First-principles data

ThHf2N2 (#166) by r2SCAN meta-GGA -> volume 16.2 Å³ per atom
Mn2Co3IrSi2 (#224) by r2SCAN meta-GGA -> largest atomic moment 3.28 μB, magnetisation 1.25 T, size of the spin polarisation at Fermi level 100 %, lead of parallel spins over the best other order 145 meV per magnetic atom